DFT results

r2SCAN on HSE06 geometries run on 4H-silicon carbide, nearest-neighbor Vac_Si–O_C pair, 4H polytype, charge -1, spin 1/2, on the hexagonal site of C and the quasi-cubic site of Si, about C1 symmetry, nucleus: C with 3 Si at 1.78 to 1.80 Å, 3.33 Å from the atom with the most spin (remark: in a test radical the isotropic part was over 25% off the all-electron value) finished: isotropic ¹³C hyperfine coupling constant = 21.2 MHz, ¹³C anisotropic hyperfine parameter b (A∥ = a + 2b) = 4.75 MHz